DFT results

Sr₆N₃I₂Cl (P3̄m1) by r2SCAN+rVV10 => magnitude of CQ(Cl) 1.71 MHz, highest ν_NQR(Cl) 0.855 MHz
Sc₂InAl (I4/mmm) by r²SCAN => magnitude of CQ(In) 210 MHz, highest ν_NQR(In) 35.0 MHz, electric field gradient Vzz at Al -2.78 ×10²¹ V/m², EFG asymmetry parameter η at the Al site 0.00, magnitude of CQ(Al) 9.84 MHz, highest ν_NQR(Al) 2.95 MHz
(HPOCl₃)(AsF₆) (Pnma) by r2SCAN+rVV10 => magnitude of CQ(O) 7.68 MHz, highest ν_NQR(O) 2.16 MHz
Tl2TeI2Br4 (I4/m) by r2SCAN+rVV10 => magnitude of CQ(I) 820 MHz, highest ν_NQR(I) 246 MHz, electric field gradient Vzz at Br 36.1 ×10²¹ V/m², EFG asymmetry parameter η at the Br site 0.17, magnitude of CQ(Br) 269 MHz, highest ν_NQR(Br) 135 MHz
Sc₄Cu₃Al (P4/mmm) by r²SCAN => magnitude of CQ(Al) 2.26 MHz, highest ν_NQR(Al) 0.677 MHz
VCrMn₂ (P4/mmm) by r²SCAN => magnitude of CQ(Cr) 6.57 MHz, highest ν_NQR(Cr) 3.29 MHz, electric field gradient Vzz at Mn -0.71 ×10²¹ V/m², EFG asymmetry parameter η at the Mn site 0.91, magnitude of CQ(Mn) 5.66 MHz, highest ν_NQR(Mn) 1.52 MHz
Mg₂Pd₄AuSb (R3̄m) by r²SCAN => magnitude of CQ(Sb) 46.3 MHz, highest ν_NQR(Sb) 13.9 MHz
NbN (I4₁md) by r²SCAN => magnitude of CQ(N) 0.538 MHz, highest ν_NQR(N) 0.463 MHz
LaMn₂AsN₂ (P2₁/m) by r²SCAN => magnitude of CQ(Mn) 34.7 MHz, highest ν_NQR(Mn) 9.20 MHz, electric field gradient Vzz at As 4.79 ×10²¹ V/m², EFG asymmetry parameter η at the As site 0.57, magnitude of CQ(As) 36.0 MHz, highest ν_NQR(As) 18.9 MHz
BaPd₄Ge (C2/m) by r²SCAN => magnitude of CQ(Ge) 21.9 MHz, highest ν_NQR(Ge) 3.42 MHz
Mn2SbAs (P-6m2) by r²SCAN => magnitude of CQ(Sb) 12.8 MHz, highest ν_NQR(Sb) 3.83 MHz, electric field gradient Vzz at As 2.56 ×10²¹ V/m², EFG asymmetry parameter η at the As site 0.00, magnitude of CQ(As) 19.3 MHz, highest ν_NQR(As) 9.64 MHz
Y₅In₂Ga₂ (Cmce) by r²SCAN => magnitude of CQ(Ga) 13.3 MHz, highest ν_NQR(Ga) 7.29 MHz
K2AuSb (Cmcm) by r2SCAN+rVV10 => magnitude of CQ(Sb) 193 MHz, highest ν_NQR(Sb) 57.9 MHz
Ca₁₂Ni₆Ga (Im3̄) by r²SCAN => magnitude of CQ(Ni) 7.34 MHz, highest ν_NQR(Ni) 3.74 MHz, electric field gradient Vzz at Ga 0.00 ×10²¹ V/m²
KCrTeO₆ (P312) by r²SCAN => magnitude of CQ(O) 4.90 MHz, highest ν_NQR(O) 1.39 MHz
TaPd₂Cu (Pmmn) by r²SCAN => magnitude of CQ(Pd) 37.2 MHz, highest ν_NQR(Pd) 10.8 MHz, electric field gradient Vzz at Cu 3.12 ×10²¹ V/m², EFG asymmetry parameter η at the Cu site 0.18, magnitude of CQ(Cu) 16.6 MHz, highest ν_NQR(Cu) 8.34 MHz
MoPd3Pt3 (P63/m) by r²SCAN => magnitude of CQ(Pd) 63.9 MHz, highest ν_NQR(Pd) 18.6 MHz
ZrPt2Zn3 (P6/mmm) by r²SCAN => magnitude of CQ(Zn) 21.8 MHz, highest ν_NQR(Zn) 6.01 MHz
Ta2NbSi6 (C222) by r²SCAN => magnitude of CQ(Nb) 20.5 MHz, highest ν_NQR(Nb) 3.18 MHz
CoMnS₄ (P2₁/c) by r²SCAN => magnitude of CQ(Mn) 11.3 MHz, highest ν_NQR(Mn) 3.28 MHz
ScHfSn₄ (Amm2) by r²SCAN => magnitude of CQ(Hf) 289 MHz, highest ν_NQR(Hf) 62.0 MHz
Sc3CuGa2 (P4/mmm) by r²SCAN => magnitude of CQ(Ga) 17.8 MHz, highest ν_NQR(Ga) 8.88 MHz
LaNi3PdB (P6/mmm) by r²SCAN => magnitude of CQ(Pd) 138 MHz, highest ν_NQR(Pd) 41.3 MHz, electric field gradient Vzz at B -0.38 ×10²¹ V/m², EFG asymmetry parameter η at the B site 0.00, magnitude of CQ(B) 0.377 MHz, highest ν_NQR(B) 0.189 MHz
TaNb₂W₂Mo₄ (C2/m) by r²SCAN => magnitude of CQ(Nb) 25.1 MHz, highest ν_NQR(Nb) 4.15 MHz, electric field gradient Vzz at W -2.96 ×10²¹ V/m², EFG asymmetry parameter η at the W site 0.58